formula	space group	system	functional	remark	result	observed
LuAP (lutetium orthoaluminate)	-	-	r2SCAN meta-GGA	-	r2SCAN-BTE phonon thermal conductivity at 300 K, maximised over all directions 11.47 W m⁻¹ K⁻¹	-
V6Si5	Ibam	-	r2SCAN meta-GGA	-	hardening of the highest Raman-active phonon for 1% linear compression 21.7 cm⁻¹	-
La2YCo	Pnma	-	r2SCAN meta-GGA	the magnetic order is undecided	maximum on-site magnetic moment 0.77 μB; spontaneous magnetization 0.00 T; modulus of the electron spin polarization P(EF) 0.00 %; FM stabilisation energy against the most favourable competing order -3 meV per magnetic atom	-
Cd3Te2S	#9	-	HSE06 hybrid DFT	-	calculated bandgap energy 1.49 eV	-
RbAgO2	Cmcm	temperature: 300, carriers: electrons, doping: 19	r2SCAN meta-GGA	-	n-type power factor anisotropy at 300 K (AMSET, best-axis peak over worst-axis value at the same doping) 14.2; zT_max (n-type, 300 K, assumed κ_lat) 0.20; electron DP constant 1.7 eV; optical dielectric constant (AMSET input) 3.8; AMSET input static dielectric constant ε0 6.4; polar phonon effective energy ħω_eff 24 meV	-
double perovskite tricalcium tellurate	-	-	HSE06 hybrid DFT	-	ΔHf -2.43 eV per atom	-
α-gold monoselenide	-	-	optB86b-vdW	-	exfoliation energy normalised by in-plane area 26.3 meV/Å^2	-
PbGe3Se4	#6	-	phonons at Γ and the response to a field (r2SCAN+rVV10)	-	AMSET input static dielectric constant ε0 27.7; polar phonon effective energy ħω_eff 18 meV	-
Au(NO2)(NO3)4 (nitryl tetranitratoaurate)	#14	-	r2SCANh	-	ΔHf -0.15 eV per atom	-
calcium lanthanum antimonide CaLa2Sb2	#127	(201) face	r2SCAN+rVV10	-	surface formation energy 0.95 J m⁻²	-
FeSrP2O7	#14	-	r2SCAN+U	-	modulus of elasticity in shear 39 GPa; Young's modulus 98 GPa	-
potassium thallium gadolinium iodide K2TlGdI6	#14	-	a symmetry test for piezoelectricity	-	highest thin-film figure of merit for energy harvesting (e31,f²/ε) 0.0 GPa; hydrostatic piezoelectric charge coefficient 0.0 pC/N; largest shear piezoelectric strain constant 0.0 pC/N; k²_max (thickness-shear mode) 0.0 %	-
barium vanadium oxide Ba3V2O7	#139	-	HSE06 hybrid DFT	-	calculated bandgap energy 1.23 eV	-
Bi3In5O12	Ia-3d	(110) surface	r2SCAN meta-GGA	may be polar	surface formation energy 1.04 J m⁻²	-
SnSbTe3	#160	-	r2SCAN+rVV10	-	modulus of elasticity in shear 10 GPa; Young's modulus 26 GPa	-
In2O3 (diindium trioxide)	#62	-	HSE06 hybrid DFT	-	calculated bandgap energy 1.71 eV	In2O3 (cubic, Ia-3): band gap = 2.8 eV (direct)
Y5Ge2O12	#12	-	r2SCAN meta-GGA	-	optical transmission window width above the lowest-energy plasmon 0.00 eV; bandwidth of hyperbolic dispersion 0.00 eV; chroma √(a*² + b*²) 4; color coordinate L* 32.7; a* -2; b* -3	-
Cu2AgPS4	#31	-	HSE06, with r2SCAN's spin-orbit correction	-	calculated photodiode band gap 2.42 eV	-
NaTl-type LiCd	Fd-3m	temperature: 600	PET-MAD, by classical dynamics	-	mean CLTE, 300 K to 600 K (MD, universal potential) 33.2 10⁻⁶/K	-
xenotime-type lutetium orthoarsenate	-	gap: HSE06, wavelength: 355, thickness: 500	r2SCAN with independent particles and HSE06's gap	-	difference in optical absorption threshold between polarizations 0.16 eV; optical absorption coefficient α at 355 nm 0.00 per μm; maximum theoretical power conversion efficiency (PCE) of a solar absorber layer 500 nm thick 0.0 %; independent-particle electronic dielectric constant 3.30; Vd 58.6	-
orthorhombic barium silicide	-	-	full matrix elements in PBEsol, on HSE06's bands	-	full-matrix-element electron mobility 50 cm²/Vs	-
Al2GaK4Si3O12Br(111)	#9	-	r2SCAN meta-GGA	-	surface formation energy 0.91 J m⁻²	-
strontium niobium oxide Sr6Nb7O21	#148	(10-11) face	r2SCAN meta-GGA	-	surface formation energy 1.40 J m⁻²	-
cadmium indium sulfide CdIn10S16	#115	spin polarisation off	r2SCAN meta-GGA	-	modulus of elasticity in shear 22.5 GPa; Young's modulus 60 GPa	-